With B3LYP-D4/C-PCM with no outer waters, we obtain for [ScBr(H2O)5]2+ (solvent: water) (octahedral, S = 0) a bond length d(Sc-Br) of 2.558 angstrom, a length of the shortest Sc–OH₂ bond of 2.131 angstrom and a longest Sc–O(aqua) distance of 2.164 angstrom.